Computed values

Within r2SCAN+rVV10//rev-vdW-DF2, the dissociation of SiH₂Cl₂* into SiH₂Cl* and Cl* on the Si-terminated CoSi₂(111) surface precovered with 16.1 Si atoms/nm² (1.12 nm² cell) (remark: the same calculation in rev-vdW-DF2 missed its lab check on clean surfaces' barriers; the clean surface was searched harder than the layer; it binds differently on the clean surface) is found to have a transition-state destabilization relative to the clean surface, both energies referenced to the gas (positive = less stable) of -0.04 eV.
SiH₂N(CH₃)₂* → N(CH₃)₂* + SiH₂* on Ni/Si-terminated NiSi(111) was studied in rev-vdW-DF2, where its nitrogen-silicon distance in the activated complex (bond being broken) equals 2.69 angstrom, its modulus of the imaginary harmonic frequency of the transition structure on a rigid slab equals 125 cm^-1, its Q_ads^TS (Bader, net) equals -0.49 e and its ZPE(TS) − ZPE(reactant state) equals -0.07 eV.
Within TASK on r2SCAN+rVV10 geometries, an MFM capacitor at 0 V (ferroelectric: Pca21 Hf₀.₅Zr₀.₅O₂ (001), both electrodes: W (001)) (8 cation planes thick, ordered alloy, bcc W strained to fit the film, abrupt single-domain model, polarization counted from cubic fluorite) (remark: not checked against measurements; the electrode is strained by up to 5.2%) is found to have an internal electric field along the film normal (positive along the polarization) of 1.4 MV/cm.
C impurity at an interstitial site in the Σ75 asymmetric GB of fcc Cu, θ = 52.2°, (3 4̄ 0)/(2 1̄1 10) (site ranked 3 of 70 from the most stable by a learned potential, 1.04 solute atoms per nm²) was studied in r2SCAN (remark: not checked against measurements; may depend on the cell's size), where its energy change on moving the solute from its most stable site in bulk Cu to this site (negative if bound) equals -0.80 eV.